Computed values

Crystal & Space group & System & Theory & Result \\
\hline
MoCr$_{2}$Si$_{6}$ & C222 & +1% equibiaxial strain in (001) & PBE & maximum distance from Mo to its first-shell neighbors 2.622 Å; (001) out-of-plane strain -0.525 % \\
Mo2SSe2Te & Cm & at 2 GPa & PBE+D3(BJ) & maximum distance from Mo to its first-shell neighbors 2.697 Å; relative change in volume ΔV/V$_{0}$ -3.426 % \\
ordered W$_{0.5}$Mo$_{0.5}$Si$_{2}$ & C2/m & -1.5% uniaxial deformation along [001] & PBEsol & maximum distance from Mo to its first-shell neighbors 2.623 Å; strain averaged over the two transverse directions 0.303 % \\
Mo3ReS8 & Imm2 & -2.4% [100] uniaxial strain & PBE+D3(BJ) & maximum distance from Mo to its first-shell neighbors 2.448 Å; strain averaged over the two transverse directions 0.521 % \\